Calculated properties

## scheelite ZrGeO4, mobile holes (h⁺)
r²SCAN + spin-orbit coupling results
Seebeck coefficient at 300 K (doping 1e+18 per cm³): 766 μV/K
Seebeck coefficient at 300 K (doping 1e+19 per cm³): 568 μV/K
Seebeck coefficient at 300 K (doping 1e+20 per cm³): 370 μV/K
Seebeck coefficient at 300 K (doping 1e+21 per cm³): 182 μV/K

## AgAl(SO4)2 (C2/m), holes
r²SCAN + spin-orbit coupling results
remark: The holes are so heavy that they may hop rather than move in bands, which the calculation assumes
Seebeck coefficient at 300 K (doping 1e+18 per cm³): 763 μV/K
Seebeck coefficient at 300 K (doping 1e+19 per cm³): 565 μV/K
Seebeck coefficient at 300 K (doping 1e+20 per cm³): 366 μV/K
Seebeck coefficient at 300 K (doping 1e+21 per cm³): 170 μV/K

## Nb3TeI7 (No. 156), electrons in the conduction band
HSE06 + spin-orbit coupling results
Seebeck coefficient at 300 K (doping 1e+18 per cm³): -534 μV/K
Seebeck coefficient at 300 K (doping 1e+19 per cm³): -339 μV/K
Seebeck coefficient at 300 K (doping 1e+20 per cm³): -171 μV/K
Seebeck coefficient at 300 K (doping 1e+21 per cm³): -58 μV/K

## TeSeO (No. 11), mobile holes (h⁺)
r²SCAN + spin-orbit coupling results
Seebeck coefficient at 300 K (doping 1e+18 per cm³): 521 μV/K
Seebeck coefficient at 300 K (doping 1e+19 per cm³): 326 μV/K
Seebeck coefficient at 300 K (doping 1e+20 per cm³): 153 μV/K
Seebeck coefficient at 300 K (doping 1e+21 per cm³): 53 μV/K

## MgHfPd2Bi2 (I-42d), electrons
HSE06 + spin-orbit coupling results
Seebeck coefficient at 300 K (doping 1e+18 per cm³): 30 μV/K
Seebeck coefficient at 300 K (doping 1e+19 per cm³): -28 μV/K
Seebeck coefficient at 300 K (doping 1e+20 per cm³): -77 μV/K
Seebeck coefficient at 300 K (doping 1e+21 per cm³): -53 μV/K

## BaPdTe (I41md), electrons
HSE06 + spin-orbit coupling results
Seebeck coefficient at 300 K (doping 1e+18 per cm³): -661 μV/K
Seebeck coefficient at 300 K (doping 1e+19 per cm³): -464 μV/K
Seebeck coefficient at 300 K (doping 1e+20 per cm³): -273 μV/K
Seebeck coefficient at 300 K (doping 1e+21 per cm³): -115 μV/K

## ordered Sb2Se2.25S0.75 (No. 2), mobile holes (h⁺)
HSE06 results
Seebeck coefficient at 300 K (doping 1e+18 per cm³): 593 μV/K
Seebeck coefficient at 300 K (doping 1e+19 per cm³): 396 μV/K
Seebeck coefficient at 300 K (doping 1e+20 per cm³): 204 μV/K
Seebeck coefficient at 300 K (doping 1e+21 per cm³): 47 μV/K

## TaCu3Te3Se (No. 160), electrons in the conduction band
HSE06 + spin-orbit coupling results
Seebeck coefficient at 300 K (doping 1e+18 per cm³): -624 μV/K
Seebeck coefficient at 300 K (doping 1e+19 per cm³): -426 μV/K
Seebeck coefficient at 300 K (doping 1e+20 per cm³): -232 μV/K
Seebeck coefficient at 300 K (doping 1e+21 per cm³): -70 μV/K

## ZnCu2GeTe3S (No. 8), mobile holes (h⁺)
r²SCAN + spin-orbit coupling results
remark: The undoped crystal's own electrons and holes change the coefficient by 10 μV/K or more up to 10¹⁹ per cm³ at 300 K, up to 10²⁰ at 600 K and up to 10²⁰ at 900 K, and the second set's often at heavier doping and lower temperature too. Those values, of which some even have their sign reversed, hang on the overlap, and on giving electrons and holes the same relaxation time. r2SCAN can close a real gap. HSE06 gives these bands a gap of 0.41 eV
Seebeck coefficient at 300 K (doping 1e+18 per cm³): 5 μV/K
Seebeck coefficient at 300 K (doping 1e+19 per cm³): 35 μV/K
Seebeck coefficient at 300 K (doping 1e+20 per cm³): 88 μV/K
Seebeck coefficient at 300 K (doping 1e+21 per cm³): 51 μV/K

## Ba2AuAs (Fm-3m), holes
r²SCAN + spin-orbit coupling results
remark: The undoped crystal's own electrons and holes change the coefficient by 10 μV/K or more up to 10¹⁸ per cm³ at 600 K and up to 10¹⁹ at 900 K, and the second set's often at heavier doping and lower temperature too. Those values hang on the gap, and on giving electrons and holes the same relaxation time. r2SCAN usually makes a gap too narrow. HSE06 gives these bands a gap of 0.86 eV
Seebeck coefficient at 300 K (doping 1e+18 per cm³): 541 μV/K
Seebeck coefficient at 300 K (doping 1e+19 per cm³): 345 μV/K
Seebeck coefficient at 300 K (doping 1e+20 per cm³): 167 μV/K
Seebeck coefficient at 300 K (doping 1e+21 per cm³): 82 μV/K

## InScS2 (No. 160), mobile holes (h⁺)
HSE06 + spin-orbit coupling results
Seebeck coefficient at 300 K (doping 1e+18 per cm³): 382 μV/K
Seebeck coefficient at 300 K (doping 1e+19 per cm³): 193 μV/K
Seebeck coefficient at 300 K (doping 1e+20 per cm³): 58 μV/K

## Ba3Si4 (P42/mnm), electrons
r²SCAN + spin-orbit coupling results
remark: The undoped crystal's own electrons and holes change the coefficient by 10 μV/K or more up to 10¹⁹ per cm³ at 300 K, up to 10²⁰ at 600 K and up to 10²⁰ at 900 K, and the second set's often at heavier doping and lower temperature too. Those values hang on the gap, and on giving electrons and holes the same relaxation time. r2SCAN usually makes a gap too narrow. HSE06 gives these bands a gap of 0.33 eV
Seebeck coefficient at 300 K (doping 1e+18 per cm³): -90 μV/K
Seebeck coefficient at 300 K (doping 1e+19 per cm³): -174 μV/K
Seebeck coefficient at 300 K (doping 1e+20 per cm³): -88 μV/K
Seebeck coefficient at 300 K (doping 1e+21 per cm³): -57 μV/K

## AuKTe (No. 194), electrons in the conduction band
r²SCAN + spin-orbit coupling results
remark: The undoped crystal's own electrons and holes change the coefficient by 10 μV/K or more up to 10¹⁹ per cm³ at 300 K, up to 10¹⁹ at 600 K and up to 10²⁰ at 900 K, and the second set's often at heavier doping and lower temperature too. Those values hang on the overlap, and on giving electrons and holes the same relaxation time. r2SCAN can close a real gap
Seebeck coefficient at 300 K (doping 1e+18 per cm³): -52 μV/K
Seebeck coefficient at 300 K (doping 1e+19 per cm³): -61 μV/K
Seebeck coefficient at 300 K (doping 1e+20 per cm³): -29 μV/K

## PdBiSbO6 (No. 149), electrons in the conduction band
HSE06 + spin-orbit coupling results
Seebeck coefficient at 300 K (doping 1e+18 per cm³): -399 μV/K
Seebeck coefficient at 300 K (doping 1e+19 per cm³): -209 μV/K
Seebeck coefficient at 300 K (doping 1e+20 per cm³): -67 μV/K

## α-Li3BO3, mobile holes (h⁺)
r²SCAN + spin-orbit coupling results
Seebeck coefficient at 300 K (doping 1e+18 per cm³): 706 μV/K
Seebeck coefficient at 300 K (doping 1e+19 per cm³): 508 μV/K
Seebeck coefficient at 300 K (doping 1e+20 per cm³): 311 μV/K
Seebeck coefficient at 300 K (doping 1e+21 per cm³): 122 μV/K

## CaSiF6 (No. 225), electrons in the conduction band
r²SCAN + spin-orbit coupling results
Seebeck coefficient at 300 K (doping 1e+18 per cm³): -435 μV/K
Seebeck coefficient at 300 K (doping 1e+19 per cm³): -242 μV/K
Seebeck coefficient at 300 K (doping 1e+20 per cm³): -85 μV/K

## TaAlO4 (No. 12), electrons in the conduction band
r²SCAN + spin-orbit coupling results
Seebeck coefficient at 300 K (doping 1e+18 per cm³): -623 μV/K
Seebeck coefficient at 300 K (doping 1e+19 per cm³): -426 μV/K
Seebeck coefficient at 300 K (doping 1e+20 per cm³): -233 μV/K
Seebeck coefficient at 300 K (doping 1e+21 per cm³): -68 μV/K

## Sc2O2S (No. 164), electrons in the conduction band
HSE06 + spin-orbit coupling results
Seebeck coefficient at 300 K (doping 1e+18 per cm³): -518 μV/K
Seebeck coefficient at 300 K (doping 1e+19 per cm³): -322 μV/K
Seebeck coefficient at 300 K (doping 1e+20 per cm³): -142 μV/K
Seebeck coefficient at 300 K (doping 1e+21 per cm³): -38 μV/K

## Al2Zn3Se6 (No. 146), electrons in the conduction band
r²SCAN + spin-orbit coupling results
Seebeck coefficient at 300 K (doping 1e+18 per cm³): -272 μV/K
Seebeck coefficient at 300 K (doping 1e+19 per cm³): -106 μV/K
Seebeck coefficient at 300 K (doping 1e+20 per cm³): -28 μV/K

## V5Tl3O14 (No. 157), mobile holes (h⁺)
r²SCAN + spin-orbit coupling results
Seebeck coefficient at 300 K (doping 1e+18 per cm³): 704 μV/K
Seebeck coefficient at 300 K (doping 1e+19 per cm³): 505 μV/K
Seebeck coefficient at 300 K (doping 1e+20 per cm³): 306 μV/K
Seebeck coefficient at 300 K (doping 1e+21 per cm³): 108 μV/K

## (UO2)2(C2O4)(OH)2·2H2O (No. 2), electrons in the conduction band
r²SCAN + spin-orbit coupling results
remark: The electrons are so heavy that they may hop rather than move in bands, which the calculation assumes
Seebeck coefficient at 300 K (doping 1e+18 per cm³): -834 μV/K
Seebeck coefficient at 300 K (doping 1e+19 per cm³): -636 μV/K
Seebeck coefficient at 300 K (doping 1e+20 per cm³): -437 μV/K
Seebeck coefficient at 300 K (doping 1e+21 per cm³): -234 μV/K

## GaSrSbO5 (No. 15), electrons in the conduction band
HSE06 + spin-orbit coupling results
Seebeck coefficient at 300 K (doping 1e+18 per cm³): -357 μV/K
Seebeck coefficient at 300 K (doping 1e+19 per cm³): -172 μV/K
Seebeck coefficient at 300 K (doping 1e+20 per cm³): -49 μV/K

## Cu5YBa2S6 (No. 12), electrons in the conduction band
HSE06 + spin-orbit coupling results
Seebeck coefficient at 300 K (doping 1e+18 per cm³): -509 μV/K
Seebeck coefficient at 300 K (doping 1e+19 per cm³): -311 μV/K
Seebeck coefficient at 300 K (doping 1e+20 per cm³): -118 μV/K
Seebeck coefficient at 300 K (doping 1e+21 per cm³): -32 μV/K

## TiPtSr2O6 (No. 87), electrons in the conduction band
r²SCAN + spin-orbit coupling results
remark: The undoped crystal's own electrons and holes change the coefficient by 10 μV/K or more up to 10¹⁸ per cm³ at 900 K, and the second set's often at heavier doping and lower temperature too. Those values hang on the gap, and on giving electrons and holes the same relaxation time. r2SCAN usually makes a gap too narrow. HSE06 gives these bands a gap of 2.48 eV
Seebeck coefficient at 300 K (doping 1e+18 per cm³): -541 μV/K
Seebeck coefficient at 300 K (doping 1e+19 per cm³): -344 μV/K
Seebeck coefficient at 300 K (doping 1e+20 per cm³): -159 μV/K
Seebeck coefficient at 300 K (doping 1e+21 per cm³): -58 μV/K

## MgCdTe2 (Cm), holes
r²SCAN + spin-orbit coupling results
Seebeck coefficient at 300 K (doping 1e+18 per cm³): 508 μV/K
Seebeck coefficient at 300 K (doping 1e+19 per cm³): 313 μV/K
Seebeck coefficient at 300 K (doping 1e+20 per cm³): 139 μV/K
Seebeck coefficient at 300 K (doping 1e+21 per cm³): 39 μV/K

## Zr2ThF12 (No. 12), mobile holes (h⁺)
HSE06 + spin-orbit coupling results
remark: The holes are so heavy that they may hop rather than move in bands, which the calculation assumes
Seebeck coefficient at 300 K (doping 1e+18 per cm³): 820 μV/K
Seebeck coefficient at 300 K (doping 1e+19 per cm³): 622 μV/K
Seebeck coefficient at 300 K (doping 1e+20 per cm³): 424 μV/K
Seebeck coefficient at 300 K (doping 1e+21 per cm³): 224 μV/K

## TaCu2RbTe4 (No. 40), mobile holes (h⁺)
HSE06 + spin-orbit coupling results
Seebeck coefficient at 300 K (doping 1e+18 per cm³): 515 μV/K
Seebeck coefficient at 300 K (doping 1e+19 per cm³): 319 μV/K
Seebeck coefficient at 300 K (doping 1e+20 per cm³): 143 μV/K
Seebeck coefficient at 300 K (doping 1e+21 per cm³): 47 μV/K

## cubic perovskite HgRbF3, mobile holes (h⁺)
HSE06 + spin-orbit coupling results
Seebeck coefficient at 300 K (doping 1e+18 per cm³): 675 μV/K
Seebeck coefficient at 300 K (doping 1e+19 per cm³): 477 μV/K
Seebeck coefficient at 300 K (doping 1e+20 per cm³): 278 μV/K
Seebeck coefficient at 300 K (doping 1e+21 per cm³): 87 μV/K

## GeNb3S6 (No. 193), electrons in the conduction band
HSE06 + spin-orbit coupling results
Seebeck coefficient at 300 K (doping 1e+18 per cm³): 10 μV/K
Seebeck coefficient at 300 K (doping 1e+19 per cm³): 10 μV/K
Seebeck coefficient at 300 K (doping 1e+20 per cm³): 11 μV/K
Seebeck coefficient at 300 K (doping 1e+21 per cm³): 14 μV/K

## GaAl3Sb4 (P-43m), holes
HSE06 + spin-orbit coupling results
Seebeck coefficient at 300 K (doping 1e+18 per cm³): 420 μV/K
Seebeck coefficient at 300 K (doping 1e+19 per cm³): 229 μV/K
Seebeck coefficient at 300 K (doping 1e+20 per cm³): 82 μV/K
Seebeck coefficient at 300 K (doping 1e+21 per cm³): 25 μV/K

## ordered Hf0.5Ti0.5Se2 (No. 10), mobile holes (h⁺)
HSE06 + spin-orbit coupling results
Seebeck coefficient at 300 K (doping 1e+18 per cm³): 353 μV/K
Seebeck coefficient at 300 K (doping 1e+19 per cm³): 178 μV/K
Seebeck coefficient at 300 K (doping 1e+20 per cm³): 77 μV/K
Seebeck coefficient at 300 K (doping 1e+21 per cm³): 25 μV/K

## AlRbO2 (No. 227), mobile holes (h⁺)
HSE06 + spin-orbit coupling results
Seebeck coefficient at 300 K (doping 1e+18 per cm³): 755 μV/K
Seebeck coefficient at 300 K (doping 1e+19 per cm³): 557 μV/K
Seebeck coefficient at 300 K (doping 1e+20 per cm³): 359 μV/K
Seebeck coefficient at 300 K (doping 1e+21 per cm³): 161 μV/K